Simulation summary

## amorphous-phase Ga₂O₃, O atom (bonded to 3 Ga; 2.88 Å from the defect) at an O vacancy (charge 0; the missing O was bonded to 3 Ga; nearest metals Ga at 1.5 Å, Ga at 1.6 Å, Ga at 2.2 Å, Ga at 3.4 Å and Ga at 3.5 Å)
LAK on r²SCAN geometries results
remark: such values missed their lab check; a learned potential made the glass
¹⁷O quadrupole coupling C_Q (eQV_zz/h): 5.68 MHz

## α-cristobalite SiO2(101) with 4.9 single silanols per nm², band of the O-H stretch of weakly hydrogen-bonded OH bonded to Si (the higher in wavenumber of 2 such; one mode per cell) at the reacting site before the step O-HfCl3* + NH3 → O-HfCl2(NH2)* + HCl (earlier: HfCl4 binds at O-H and loses Cl as HCl), 1.6 nm² cell
GGA-PBEsol results
remark: not checked against measurements; rough, from few k-points
IR band intensity per simulation cell (sum over both field directions parallel to the surface): 450 km/mol

## amorphous Ga-Zn oxide (Ga:Zn = 1:2), Ga atom (bonded to 4 O at 1.81 to 1.89 Å) (the higher in coupling of 2 such), defect-free, quenched sample 1
LAK on r²SCAN geometries results
remark: such values missed their lab check; a learned potential made the glass
⁷¹Ga quadrupolar coupling constant C_Q: 11.3 MHz

## amorphous In-Ga-Zn-O (In:Ga:Zn = 10:1:1), In atom (bonded to 6 O; 3.64 Å from the defect) at interstitial H (charge -1; as H on metal; nearest metals In at 1.9 Å, In at 2.2 Å, In at 2.6 Å, In at 3.2 Å and In at 3.3 Å)
r²SCAN results
remark: such values missed their lab check, which had only other elements; a learned potential made the glass; usually not the lowest form at this charge
¹¹⁵In NMR quadrupolar coupling parameter C_Q: 277 MHz
η (EFG): 0.70

## amorphous InGaZnO4 (cooled at 270 K/ps), Ga atom (bonded to 4 O at 1.80 to 1.89 Å) (the higher in coupling of 2 such), defect-free, quenched sample 2
HSE06 on r²SCAN geometries results
remark: such values missed their lab check; a learned potential made the glass
⁷¹Ga quadrupolar coupling constant C_Q: 19.9 MHz

## reaction SiCl₂Br₂(g) → SiClBr₂(g) + Cl(g)
B2GP-PLYP-D3(BJ)//ωB97X-D3(BJ) results
remark: not checked against measurements
0 K bond dissociation energy: 4.47 eV

## aqueous cleavage of the B-N bond of B(OH)2-NHB(NH2)2 (a cluster model of boron nitride) by H3PO4, 3 further explicit waters, etchant at 1 mol/L, associative path
ωB97M-V/SMD//B3LYP-D4 results
remark: this method missed its lab check
ΔE_elec of the reactant complex vs. separated reactants: -74.0 kJ mol⁻¹
electronic energy of the first saddle point (B–O bond formation) measured from the separated reactants: -41.9 kJ mol⁻¹
electronic energy change from the separated reactants to the first intermediate (adduct): -57.1 kJ mol⁻¹
ΔE(TS2, H transfer) relative to separated reactants: -38.0 kJ mol⁻¹
E_el(INT2, adduct) − E_el(separated reactants): -76.6 kJ mol⁻¹
electronic energy change from the separated reactants to transition state 3 (B-N bond dissociation): -58.8 kJ mol⁻¹

## wurtzite Al₀.₆₇Sc₀.₃₃N with 2.08% of the anions replaced by P, stress-free, one quasi-random Al32Sc16PN47 cell, single domain
LDA results
remark: the same calculation in r2SCAN+rVV10 missed its lab check
d33: 27.6 pm/V
d31: -9.7 pm/V
d15: -2.6 pm/V
d33,f of a substrate-clamped film along the c axis: 14.10 pm/V